A Nb-for-Ga substitution in zinc-blende GaAs (F-43m) (neutral defect with 2 unpaired electrons, concentration 1 × 10²⁰ cm⁻³, T = 300 K, RTA) was studied in PBEsol (partly with r2SCAN force constants) + T-matrix and Boltzmann transport (remark: the same calculation in r2SCAN missed its lab check; leaves out scattering by the defect's spin or reorientation; from a small supercell, whose images affect the defect strongly), where its phonon frequency at 50% cumulative lattice thermal conductivity equals 1.4 THz and its phonon mean free path (MFP) at which cumulative κ reaches 50% of the total equals 200 nm.
A C-for-O substitution in B4 ZnO (neutral defect with 2 unpaired electrons, concentration 1 × 10²⁰ cm⁻³, T = 300 K, RTA) was studied in HSE06 (partly with r2SCAN force constants) + T-matrix and Boltzmann transport (remark: the same calculation in r2SCAN missed its lab check; leaves out scattering by the defect's spin or reorientation; the change in the bonds probably reaches beyond the atoms calculated; from a small supercell, whose images affect the defect strongly), where its phonon frequency at 50% cumulative lattice thermal conductivity equals 2.5 THz and its phonon mean free path (MFP) at which cumulative κ reaches 50% of the total equals 58 nm.
Within HSE06 (partly with r2SCAN force constants) + T-matrix and Boltzmann transport, Ag on Si's site in diamond cubic Si (Fd-3m) (charge +1, no free-carrier scattering, 1e20 defects/cm³, 300 K, relaxation-time approximation) (remark: the same calculation in r2SCAN missed its lab check on dopants that give free carriers; may not be converged in the phonon mesh; rough, as its electronic state depends on the k-points; rough, as an atom is too loosely held to be harmonic; the force constants are rough) is found to have a phonon frequency at 50% cumulative lattice thermal conductivity of 4.0 THz and a phonon mean free path (MFP) at which cumulative κ reaches 50% of the total of 29 nm.
Interstitial Li in 4H-SiC (4H polytype, +1 charge state, defect concentration 1×10²⁰ cm⁻³, free-carrier scattering neglected, RTA at 300 K) was studied in HSE06 (partly with r2SCAN force constants) + T-matrix and Boltzmann transport (remark: the same calculation in r2SCAN missed its lab check on dopants that give free carriers; the defect's scattering is probably a little low), where its phonon frequency at 50% cumulative lattice thermal conductivity equals 4.3 THz and its phonon mean free path (MFP) at which cumulative κ reaches 50% of the total equals 1100 nm.
Substitutional Sb in cubic diamond (C) (uncharged, spin moment 1 μB per defect, 1e20 defects per cm³, 300 K, single-mode relaxation time approximation) was studied in PBEsol (partly with r2SCAN force constants) + T-matrix and Boltzmann transport (remark: the same calculation in r2SCAN missed its lab check; leaves out scattering by the defect's spin or reorientation; rough, as its electronic state depends on the k-points; the force constants are rough; sensitive to a small gap between the defect's levels), where its phonon frequency at 50% cumulative lattice thermal conductivity equals 13 THz and its phonon mean free path (MFP) at which cumulative κ reaches 50% of the total equals 100 nm.
A Be-for-Zn substitution in rhombohedral ZnInGaO4 (zinc indium gallium oxide) (R3m) (chemically ordered cell with 1 × 10²⁰ neutral defects per cm³, at 300 K within the relaxation time approximation) was studied in HSE06 (partly with r2SCAN force constants) + T-matrix and Boltzmann transport (remark: the same calculation in r2SCAN missed its lab check; the real, disordered material conducts heat much less well), where its phonon frequency at 50% cumulative lattice thermal conductivity equals 1.7 THz and its phonon mean free path (MFP) at which cumulative κ reaches 50% of the total equals 200 nm.
Within r2SCAN + T-matrix and Boltzmann transport, an In-for-Ga substitution in corundum-type Ga2O3 (charge state 0, defect concentration 1×10²⁰ cm⁻³, T = 300 K, within the RTA) (remark: this method missed its lab check) is found to have a phonon frequency at 50% cumulative lattice thermal conductivity of 2.5 THz and a phonon mean free path (MFP) at which cumulative κ reaches 50% of the total of 66 nm.
Within PBEsol (partly with r2SCAN force constants) + T-matrix and Boltzmann transport, a P-for-O substitution in alpha-Al2O3 (R-3c) (q = +5, P relaxed off-site to a vacancy–interstitial-like geometry, no electron–phonon scattering, defect density 1e20 cm⁻³, T = 300 K, relaxation time approximation) (remark: the same calculation in r2SCAN missed its lab check on dopants that give free carriers; the defect's scattering is probably a little low) is found to have a phonon frequency at 50% cumulative lattice thermal conductivity of 3.6 THz and a phonon mean free path (MFP) at which cumulative κ reaches 50% of the total of 44 nm.
Within r2SCAN + T-matrix and Boltzmann transport, Rh on Ga's site in wurtzite GaN (P63mc) (charge +2, no free-carrier scattering, 1e20 defects/cm³, 300 K, relaxation-time approximation) (remark: this method missed its lab check on dopants that give free carriers; the defect's scattering is probably a little low) is found to have a phonon frequency at 50% cumulative lattice thermal conductivity of 2.0 THz and a phonon mean free path (MFP) at which cumulative κ reaches 50% of the total of 990 nm.
Interstitial O in wurtzite AlN (charge state +1, 1 unpaired electron, free-carrier scattering neglected, defect concentration 1 × 10²⁰ cm⁻³, T = 300 K, RTA) was studied in PBEsol (partly with r2SCAN force constants) + T-matrix and Boltzmann transport (remark: the same calculation in r2SCAN missed its lab check on dopants that give free carriers; the defect's scattering is probably a little low; leaves out scattering by the defect's spin or reorientation), where its phonon frequency at 50% cumulative lattice thermal conductivity equals 3.3 THz and its phonon mean free path (MFP) at which cumulative κ reaches 50% of the total equals 480 nm.
As on B's site in BN (F-43m) (neutral, 1e20 defects/cm³, 300 K, relaxation-time approximation) was studied in r2SCAN + T-matrix and Boltzmann transport (remark: this method missed its lab check), where its phonon frequency at 50% cumulative lattice thermal conductivity equals 5.8 THz and its phonon mean free path (MFP) at which cumulative κ reaches 50% of the total equals 110 nm.
A Ge-for-B substitution in zinc-blende BP (F-43m) (q = +1, defect density 1×10²⁰ cm⁻³, RTA at 300 K, without phonon-carrier scattering) was studied in PBEsol (partly with r2SCAN force constants) + T-matrix and Boltzmann transport (remark: the same calculation in r2SCAN missed its lab check on dopants that give free carriers; from a small supercell, whose images affect the defect strongly), where its phonon frequency at 50% cumulative lattice thermal conductivity equals 3.3 THz and its phonon mean free path (MFP) at which cumulative κ reaches 50% of the total equals 370 nm.
Interstitial H in periclase (MgO) (q = +1, defect density 1×10²⁰ cm⁻³, RTA at 300 K, without phonon-carrier scattering) was studied in r2SCAN + T-matrix and Boltzmann transport (remark: this method missed its lab check on dopants that give free carriers; the defect's scattering is probably a little low), where its phonon frequency at 50% cumulative lattice thermal conductivity equals 6.2 THz and its phonon mean free path (MFP) at which cumulative κ reaches 50% of the total equals 28 nm.
A Zn-for-Al substitution in B3 AlAs (q = -1, defect density 1×10²⁰ cm⁻³, RTA at 300 K, without phonon-carrier scattering) was studied in PBEsol (partly with r2SCAN force constants) + T-matrix and Boltzmann transport (remark: the same calculation in r2SCAN missed its lab check on dopants that give free carriers; the defect's scattering is probably a little low), where its phonon frequency at 50% cumulative lattice thermal conductivity equals 1.6 THz and its phonon mean free path (MFP) at which cumulative κ reaches 50% of the total equals 310 nm.
Within r2SCAN + T-matrix and Boltzmann transport, As on Ge's site in diamond-cubic Ge (Fd-3m) (charge +1, no free-carrier scattering, 1e20 defects/cm³, 300 K, relaxation-time approximation) (remark: this method missed its lab check on dopants that give free carriers) is found to have a phonon frequency at 50% cumulative lattice thermal conductivity of 1.6 THz and a phonon mean free path (MFP) at which cumulative κ reaches 50% of the total of 350 nm.
Within HSE06 (partly with r2SCAN force constants) + T-matrix and Boltzmann transport, a Na-for-Hf substitution in monoclinic HfO2 (P2_1/c) (q = -3, defect density 1×10²⁰ cm⁻³, RTA at 300 K, without phonon-carrier scattering) (remark: the same calculation in r2SCAN missed its lab check on dopants that give free carriers; the defect's scattering is probably a little low; the host's anharmonic force constants fit less well than usual) is found to have a phonon frequency at 50% cumulative lattice thermal conductivity of 2.1 THz and a phonon mean free path (MFP) at which cumulative κ reaches 50% of the total of 38 nm.
Interstitial Fe in c-In2O3 (defect density 1e20 cm-3, +3 charge state, 5 unpaired spins, 300 K, BTE-RTA, electron-phonon scattering not included) was studied in PBEsol (partly with r2SCAN force constants) + T-matrix and Boltzmann transport (remark: the same calculation in r2SCAN missed its lab check on dopants that give free carriers; the defect's scattering is probably a little low; leaves out scattering by the defect's spin or reorientation; rough, as an atom is too loosely held to be harmonic), where its phonon frequency at 50% cumulative lattice thermal conductivity equals 1.7 THz and its phonon mean free path (MFP) at which cumulative κ reaches 50% of the total equals 39 nm.
Within r2SCAN + T-matrix and Boltzmann transport, a N-for-O substitution in cassiterite (SnO2) (q = -1, defect density 1×10²⁰ cm⁻³, RTA at 300 K, without phonon-carrier scattering) (remark: this method missed its lab check on dopants that give free carriers; the defect's scattering is probably a little low) is found to have a phonon frequency at 50% cumulative lattice thermal conductivity of 3.0 THz and a phonon mean free path (MFP) at which cumulative κ reaches 50% of the total of 81 nm.